{"formula": "V3P", "sg": "Pm-3n, No. 223", "xc": "GGA-PBE", "ΔH_f [eV/atom]": -0.65}
{"formula": "NbOBr2Cl", "sg": "C2, No. 5", "xc": "vdW-DF3-opt2", "calculated E_g [eV]": 1.33}
{"formula": "K6Po2Te", "sg": "I4/mmm, No. 139", "xc": "r²SCAN+rVV10", "ΔH_f [eV/atom]": -1.11}
{"formula": "NiMn2F6", "sg": "P-31m, No. 162", "case": "transition: Curie", "xc": "r²SCAN+U fit to orders, Monte Carlo", "Curie temperature from energy mapping [K]": 88}